DFT results

Compound	System	Functional	Remark	Free surface segregation energy E_seg (bulk Mo substitutional reference, most stable site on either fracture surface, exothermic negative) [eV]
In at the Σ19 (116)[1-10] symmetric tilt grain boundary in bcc Mo	one solute atom per 0.61 nm²	r2SCAN	not checked against measurements	-2.87